DFT results

At the r²SCAN+rVV10 level, a free-standing HfO2 slab (parent phase: polar orthorhombic Pca21, orientation: (100), cation layers: 2) (uncapped clean surfaces, c-axis polar) (remark: not checked against measurements) shows a parent bulk phase energy with the monoclinic (P21/c) bulk set to zero of 44.8 meV per cation.
At the scalar-relativistic LDA level, an isolated pair of neutral Ar and Cr atoms (lowest electronic state found, relative to the separate atoms) (remark: not checked against measurements) shows an interaction energy ΔE_int at 0.5 Å of 870.8 eV, an interaction energy ΔE_int at 0.6 Å of 512.7 eV, an interaction energy ΔE_int at 0.7 Å of 303.4 eV, an interaction energy ΔE_int at 0.8 Å of 177.1 eV, an interaction energy ΔE_int at 0.9 Å of 109.8 eV and an interaction energy ΔE_int at 1 Å of 73.05 eV.
According to scalar-relativistic LDA, an isolated neutral I–Pt atom pair (state: lowest found, energy reference: free atoms) (remark: not checked against measurements; lacks spin-orbit coupling, which matters here) has an interaction energy ΔE_int at 2 Å of -1.816 eV and an interaction energy ΔE_int at 2.2 Å of -3.747 eV.
According to LAK on r²SCAN geometries, an O atom (bonded to 2 Ga and 1 Zn; 2.50 Å from the defect) at interstitial H (charge -1; as H on metal; nearest metals Ga at 1.5 Å, Ga at 2.5 Å, Ga at 2.6 Å, Zn at 3.2 Å and Ga at 3.4 Å) in low-density amorphous InGaZnO4 (5.53 g/cm³) (remark: such values missed their lab check; a learned potential made the glass; usually not the lowest form at this charge; includes a lasting rearrangement of the glass) has a ¹⁷O QCC (C_Q) of 5.28 MHz.
At the PBE0-D3(BJ) level, the gas-phase reaction TiEt(OMe)3 → Ti(OMe)3 + Et shows a r(Ti-C), leaving ligand, reactant geometry of 2.080 Å, a Wiberg-Mayer bond order to the leaving group (total) of 0.85, a relaxed bond force constant k_relaxed for the bond that dissociates of 191 N/m, an atoms-in-molecules (AIM) charge on the leaving ligand in the reactant of -0.44 e and a ΔE_elec for dissociation into unrelaxed fragments of 276 kJ/mol.
According to transition-state theory with Eckart tunneling on CCSD(T)//ωB97X-D3(BJ), the gas-phase abstraction reaction of H atoms with MoCl5 to give MoCl4 and HCl (remark: not checked against measurements; its basis overbinds saddles with such heavy atoms, so the barrier is probably too low) has a log10 k at 100 °C (high-pressure limit, k in cm³ molecule⁻¹ s⁻¹) of -11.0, a log10 k at 200 °C (high-pressure limit, k in cm³ molecule⁻¹ s⁻¹) of -10.9, a log10 k at 300 °C (high-pressure limit, k in cm³ molecule⁻¹ s⁻¹) of -10.7 and a log10 k at 400 °C (high-pressure limit, k in cm³ molecule⁻¹ s⁻¹) of -10.6.
At the r²SCAN+rVV10//rev-vdW-DF2 level, CH3(a) → CH2(a) + H(a) on the Ru(10-11) facet (remark: the same calculation in rev-vdW-DF2 missed its lab check) shows an energy barrier for the surface reaction from the adsorbed initial state of 0.43 eV.
At the r²SCAN (VASP) level, substitutional N on the Sb site at the (111) intrinsic stacking fault in cubic InSb (F-43m, no. 216) (net charge 0, measured from its energy on the bulk site) (remark: not checked against measurements; the reference site may not be converged) shows a segregation energy E_seg (negative if favourable) in locally hexagonal stacking, 0.5 Å from the fault centre on the anion-face side of 0.019 eV, a relative energy of the site with local hexagonal stacking 3.3 Å from the fault midplane on the cation-face side of 0.023 eV, a site energy at 4.3 Å from the fault center toward the anion face (cubic stacking) of 0.020 eV and a site energy at 7.1 Å from the fault center toward the cation face (cubic stacking) of 0.025 eV.
At the PBEsol level, Cu self-diffusion along the Σ17 (410)[001] symmetric tilt grain boundary in fcc Cu (remark: the same calculation in r2SCAN missed its lab check) shows a migration activation energy of Cu monovacancies along [001] of 0.40 eV, a migration activation energy of Cu monovacancies along [1-40] of 0.70 eV and a Cu self-interstitial migration energy along [001] of 0.15 eV.
According to PBE0-D3(BJ), the gas-phase reaction LaCp2(iBu) → LaCp2 + iBu (remark: not checked against measurements) has a BDE at 298 K of 250.1 kJ/mol and a reaction entropy ΔSr (298 K, 1 bar) of 173 J/(mol K).
At the ωB97M(2)//PBE0-D3(BJ) level, the gas-phase reaction Ta(OEt)5 + SiH4 → TaH(OEt)4 + SiH3(OEt) (remark: not checked against measurements) shows a reaction enthalpy ΔHr at T = 298 K of 51.2 kJ/mol.
At the r²SCAN+rVV10 level, the (10-10) 180° domain wall in wurtzite Al0.926Zn0.037Hf0.037N (IDB* zigzag wall, one random alloy configuration, 216-site supercell) shows an average length of the bonds formed by Al within a ferroelectric domain of 1.893 Å, an average length of the bonds formed by Zn within a ferroelectric domain of 2.022 Å, an average length of the bonds formed by Hf within a ferroelectric domain of 2.028 Å, a ⟨d(Al)⟩ at the DW of 1.888 Å, a ⟨d(Zn)⟩ at the DW of 2.032 Å and a ⟨d(Hf)⟩ at the DW of 2.026 Å.
At the ωB97M-V/C-PCM//B3LYP-D4 level, Si–Si oxidation by HO2⁻(aq) in silicon modeled as the Si(OH)3-SiH3 cluster (1 further explicit water, etchant at 1 mol/L, multistep oxidation) (remark: this method missed its lab check; with so few waters the separated reactants lie too high, so the etchant seems too reactive) shows a free energy of the pre-reaction complex with respect to the isolated reactants at 25 °C of -27.6 kJ/mol, a free energy of the Si–O bond-forming transition state TS1 relative to the isolated reactants at 25 °C of -8.6 kJ/mol, a ΔG of the adduct intermediate with respect to the separate reactants at 25 °C of -26.0 kJ/mol, a ΔG‡ of TS2 for Si–O formation with Si–Si cleavage, O–O cleavage and H transfer at 25 °C, measured from the separated reactants of -1.7 kJ/mol and a Gibbs free energy of the product complex relative to the separated reactants at 25 °C of -567.8 kJ/mol.
At the r²SCAN + Boltzmann transport with a constant mean free path level, orthorhombic ScIrGe (Pnma, no. 62) (at the r2SCAN equilibrium geometry, lattice constants ordered b < a < c) (remark: not checked against measurements) shows an orbital magnetoresistance with the field perpendicular to the current (three-axis average, field × mean free path = 100 T nm) of 1.1 %, an orbital magnetoresistance with the field perpendicular to the current (three-axis average, field × mean free path = 1000 T nm) of 42 %, a longitudinal Lorentz-force magnetoresistance Δρ/ρ0 (three-axis mean, B × mean free path = 100 T nm) of 0.40 % and a longitudinal Lorentz-force magnetoresistance Δρ/ρ0 (three-axis mean, B × mean free path = 1000 T nm) of 9.0 %.
According to r²SCAN on r²SCAN+rVV10 geometries, an O atom (in a molecule with no bond to the surface; bonded to H and C; donating an H bond to O) of intact adsorbed acetic acid on hydroxylated α-Al2O3(0001) surface with 15.3 bridging OH groups per nm² (surface concentration Γ = 0.73 nm⁻²) has a Bader atomic charge q(O) in the electronic ground state of -1.28 e, a Bader charge of O with the core hole (hole charge included) of -0.74 e and an extra electrons in the adsorbate's Bader volumes with the core hole relative to the ground state (overestimate of charge transfer) of 0.12.
At the r2SCAN level, an O atom (bonded to 2 In and 1 Ga; 3.76 Å from the defect) at interstitial H (charge -1; as a hydroxyl; nearest metals In at 2.6 Å, In at 2.7 Å, In at 3.0 Å, In at 3.0 Å and In at 3.1 Å) in amorphous In-Ga-Zn oxide (In:Ga:Zn = 3:1:2) (remark: not checked against measurements; a learned potential made the glass; the structure isn't a minimum in HSE06; it may ionize in a larger cell; metals trap two of the electrons, and in HSE06 such forms are almost never as stable as charge +1; includes a lasting rearrangement of the glass; without the cell's charged background, about 0.2 eV higher per unit of positive charge; with the core hole its sign may differ) shows an O 1s XPS binding energy shift (initial-state approximation) referenced to the mean of all O sites in the defect-free film of -0.12 eV and an initial-state ΔBE(O 1s) vs. the same atom without the defect of -0.27 eV.
According to PBE0-D3(BJ), the gas-phase reaction Zr(MeCp)Br3 → Zr(MeCp)Br2 + Br (remark: not checked against measurements) has a BDE at 298 K of 389.7 kJ/mol and a reaction entropy ΔSr (298 K, 1 bar) of 147 J/(mol K).
According to HSE06 (partly with r²SCAN force constants) + T-matrix and Boltzmann transport, the hydrogen interstitial in 4H-SiC (4H host, orientation-averaged, 1×10²⁰ defects per cm³ in charge state -1, scattering by free electrons and holes omitted) (remark: the same calculation in r2SCAN missed its lab check on dopants that give free carriers; the defect's scattering is probably a little low) has a kL (T = 200 K) of 527 W/mK, a kL (T = 400 K) of 202 W/mK and a kL (T = 600 K) of 129 W/mK.
According to r2SCAN, a Ga atom (bonded to 4 O; to 6 O without the defect; 2.00 Å from the defect) at an O vacancy (charge +2; the missing O was bonded to 2 In and 2 Ga; nearest metals Ga at 2.0 Å, In at 2.4 Å, In at 3.0 Å, Ga at 3.1 Å and In at 3.3 Å) in amorphous In-Ga oxide (In:Ga = 1:5) (remark: such values missed their lab check; a learned potential made the glass; includes a lasting rearrangement of the glass) has a gallium-71 quadrupolar coupling C_Q of -38.5 MHz and an electric-field-gradient (EFG) asymmetry η of 0.16.
According to PBEsol (partly with r²SCAN force constants) + T-matrix and Boltzmann transport, yttrium on the gallium site in 3C-GaP (with 1 × 10²⁰ cm⁻³ of charge-neutral defects) (remark: the same calculation in r2SCAN missed its lab check; from a small supercell, whose images affect the defect strongly) has a kL (T = 200 K) of 42.5 W/mK, a kL (T = 400 K) of 24.0 W/mK and a kL (T = 600 K) of 17.2 W/mK.
At the r2SCAN level, ordered Mg-for-Al substitution (1 per 8 Al sites) in AlN (P63mc, no. 186) (wurtzite, charge-neutral Al7MgN8 supercell, space group P3m1, (10-10)[-12-10] shear, other stress components relaxed) shows a strain perpendicular to the slip plane at a shear strain of 1.4% of 0.0 %, a strain perpendicular to the slip plane at a shear strain of 3.5% of 0.1 %, a strain perpendicular to the slip plane at a shear strain of 7% of 0.4 %, a strain perpendicular to the slip plane at a shear strain of 10.5% of 0.9 %, a strain perpendicular to the slip plane at a shear strain of 14% of 1.4 % and a strain perpendicular to the slip plane at a shear strain of 17.5% of 2.0 %.
According to rev-vdW-DF2, S-doped Rh(100) (one substitutional dopant, site 3.7 Å below the surface) (remark: this method missed its lab check on pure metals) has a substitution energy of S for Rh (S referenced to gas-phase H2S minus H2, Rh to solid Rh) of 1.09 eV.
According to r²SCAN-D4//ωB97X-D3(BJ), vapor-phase Be(OH) splitting into one beryllium atom and OH (remark: not checked against measurements) has a D_0 of 4.82 eV.
At the ωB97X-D3(BJ) level, the reactant complex of the gas-phase insertion Co(tmeda)Cl2 + SiCl2 → Co(SiCl3)(tmeda)Cl (quartet; tmeda: tetramethylethylenediamine) shows a net spin population (α − β) on the first reactant moiety of 2.92.
At the RPBE//rev-vdW-DF2 level, Rh(C2H4)(PF3)2(a) → Rh(PF3)2(a) + C2H4(a), RhAl(110), Al/Rh termination (remark: no saddle was found on the path; the top lies below the separated reactants or products) shows an E_max(proposed path) − E(adsorbed reactant) of -0.05 eV.
At the rev-vdW-DF2 level, W substituting for one Mo atom in the first layer of the Mo(100) surface (remark: a whole plane shifted sideways, so it may depend on the slab's size) shows a height h of W above the top atoms of the bare surface of -0.01 Å, an off-centre displacement of the tungsten atom of 0.30 Å, a d_min(W–Mo) of 2.50 Å, a W Bader charge of -0.19 e and a Δr_max (host atoms) of 0.34 Å.
According to rev-vdW-DF2//r²SCAN+rVV10, the etch step *OH + *OH → *O + H2O(g) (H2O forming from OH and a neighbouring OH; once the site has reacted with 2 HCl) on tetragonal SrTiO3(001) exposing a bare SrO surface plane (1.21 nm² slab cell) (remark: not checked against measurements; a higher saddle may lie on the way; the initial surface may have a lower form; the saddle covers only a later part of the step) has an activation energy of 0.38 eV and an effective barrier including desorption, defined as the largest rise from any state to a later state of 1.37 eV.
At the HSE06-D3(BJ)//r²SCAN+rVV10 level, the reaction O-AlMe(OiPr)* + H2O + H2O → O-Al(OH)(OiPr)* + CH4 + H2O (co-reactant's ligand exchange; following O-H* + AlMe2(OiPr) → O-AlMe(OiPr)* + CH4; the grafted Al is bonded to one O and one OH of the surface) on α-cristobalite SiO2(101) with 4.9 single silanols per nm² (1.63 nm² cell) (remark: r2SCAN+rVV10 missed its lab check on barriers) shows an activation barrier from the adsorbed state of 1.19 eV, a transition-state energy relative to the separated reactants of -0.37 eV and a reverse activation barrier measured from the adsorbed final state of 1.67 eV.
According to DD-RSH-CAM, the boron interstitial in zinc-blende GaSb (remark: a lower state may be missing; this method missed its lab check) has a minimum stable charge q_min of -1 e.
At the LAK on r²SCAN geometries level, an H atom (neighbours Zn at 2.04 Å (which has 5 O), Ga at 2.14 Å (5 O); nearest O at 2.18 and 2.36 Å) with the most spin in its sphere at interstitial H (charge 0; as H on metal; nearest metals Zn at 2.0 Å, Ga at 2.1 Å, Ga at 2.6 Å, Ga at 2.9 Å and Ga at 3.2 Å) in amorphous indium gallium zinc oxide with an atomic ratio of In:Ga:Zn = 1:4:1 (remark: a learned potential made the glass; this form is never the stable one in HSE06) shows an isotropic part of the ¹H hyperfine tensor of 1141 MHz, a smallest-magnitude principal value of the ¹H hyperfine tensor of 1136 MHz, a principal ¹H hyperfine coupling constant of intermediate magnitude of 1142 MHz and a ¹H hyperfine coupling tensor principal component (largest in magnitude) of 1144 MHz.
According to LDA, hexagonal wurtzite GaN ((0001) film, +1% epitaxial strain) (remark: not checked against measurements) has a √(C33^D/ρ) of 8.00 km s⁻¹.
At the RPBE ΔSCF on r²SCAN+rVV10 geometries level, a C atom (bonded to 3 H and Si; one of 3 alike) of gaseous chlorotrimethylsilane (SiMe3Cl) (free molecule) shows a C 1s BE (vs. E_vac, one-point calibration to experiment) of 290.11 eV and a C 1s XPS peak shift in binding energy, referenced to C with 4 bonded H neighbours in CH4 vapour of -0.73 eV.